Calculated properties

[r2SCAN meta-GGA] LaAlGe [I4₁md, #109]: average Bader charge of La = 1.35 e, average Bader charge of Al = 0.90 e, average Bader charge of Ge = -2.24 e
[r2SCAN meta-GGA] Mg₂Pd₈In [C2/m, #12]: average Bader charge of Mg = 1.59 e, average Bader charge of Pd = -0.50 e, average Bader charge of In = 0.83 e
[r2SCAN meta-GGA] NaSi3BO8 [P-1]: average Bader charge of Na = 0.91 e, average Bader charge of Si = 3.35 e, average Bader charge of B = 2.46 e, average Bader charge of O = -1.68 e
[r2SCAN meta-GGA] NaCl-type TbAs: average Bader charge of Tb = 1.72 e, average Bader charge of As = -1.72 e
[r2SCAN meta-GGA] Ti₄In₃ [P6₃/m, #176]: average Bader charge of Ti = 0.64 e, average Bader charge of In = -0.85 e
[r²SCAN+rVV10] FeTa₂Se₅ [Cmcm, #63]: average Bader charge of Fe = 0.43 e, average Bader charge of Ta = 1.72 e, average Bader charge of Se = -0.78 e
[r2SCAN meta-GGA] Y₂Ni₃RhGa₄ [P4̄m2, #115]: average Bader charge of Y = 1.77 e, average Bader charge of Ni = -0.72 e, average Bader charge of Rh = -0.96 e, average Bader charge of Ga = -0.10 e
[r2SCAN meta-GGA] Sc₃RhInGa₂Ge₂ [Amm2, #38]: average Bader charge of Sc = 1.52 e, average Bader charge of Rh = -1.42 e, average Bader charge of In = -0.05 e, average Bader charge of Ga = -0.02 e, average Bader charge of Ge = -1.53 e
[r2SCAN meta-GGA] Ba₇Rh₂Ag₂ [P1̄, #2]: average Bader charge of Ba = 0.91 e, average Bader charge of Rh = -1.90 e, average Bader charge of Ag = -1.27 e
[r2SCAN meta-GGA] Cs₃PdH₅ [P4/mbm, #127]: average Bader charge of Cs = 0.79 e, average Bader charge of Pd = -0.07 e, average Bader charge of H = -0.46 e
[r²SCAN+rVV10] Tl3NdDy2Te6 [C2/m]: average Bader charge of Tl = 0.50 e, average Bader charge of Nd = 1.75 e, average Bader charge of Dy = 1.77 e, average Bader charge of Te = -1.13 e
[r2SCAN meta-GGA] Mg₂Pd₅Si [Pbam, #55]: average Bader charge of Mg = 1.61 e, average Bader charge of Pd = -0.77 e, average Bader charge of Si = 0.61 e
[r²SCAN+rVV10] MgHg₂Te₃ [Cc, #9]: average Bader charge of Mg = 1.60 e, average Bader charge of Hg = 0.19 e, average Bader charge of Te = -0.66 e
[r2SCAN meta-GGA] K3PaSi2O8 [P-3m1]: average Bader charge of K = 0.87 e, average Bader charge of Pa = 3.08 e, average Bader charge of Si = 3.30 e, average Bader charge of O = -1.54 e
[r²SCAN+rVV10] BaAcSbTe [R3m, #160]: average Bader charge of Ba = 1.36 e, average Bader charge of Ac = 1.83 e, average Bader charge of Sb = -1.79 e, average Bader charge of Te = -1.40 e
[r2SCAN meta-GGA] YbGeF₇ [P2₁, #4]: average Bader charge of Yb = 2.41 e, average Bader charge of Ge = 2.84 e, average Bader charge of F = -0.75 e
[r2SCAN meta-GGA] MgHfAuZn [F4̄3m, #216]: average Bader charge of Mg = 1.59 e, average Bader charge of Hf = 1.52 e, average Bader charge of Au = -2.22 e, average Bader charge of Zn = -0.90 e
[r2SCAN meta-GGA] Zr₂BeP [P2₁/m, #11]: average Bader charge of Zr = 1.22 e, average Bader charge of Be = -0.01 e, average Bader charge of P = -2.43 e
[r²SCAN+rVV10] TaVSe3 [C2/m]: average Bader charge of Ta = 1.36 e, average Bader charge of V = 1.12 e, average Bader charge of Se = -0.83 e
[r2SCAN meta-GGA] LaAg₃Al₂ [Cmcm, #63]: average Bader charge of La = 1.55 e, average Bader charge of Ag = -1.27 e, average Bader charge of Al = 1.13 e
[r²SCAN+rVV10] Ba2AuS3 [Immm]: average Bader charge of Ba = 1.48 e, average Bader charge of Au = 0.19 e, average Bader charge of S = -1.05 e
[r2SCAN meta-GGA] BaZn5 [P6/mmm]: average Bader charge of Ba = 1.11 e, average Bader charge of Zn = -0.22 e
[r²SCAN+rVV10] Sr₂SnSe₄ [P2₁/m, #11]: average Bader charge of Sr = 1.55 e, average Bader charge of Sn = 1.24 e, average Bader charge of Se = -1.08 e
[r2SCAN meta-GGA] Sr₄ZnAl [P4/mmm, #123]: average Bader charge of Sr = 1.01 e, average Bader charge of Zn = -2.07 e, average Bader charge of Al = -1.96 e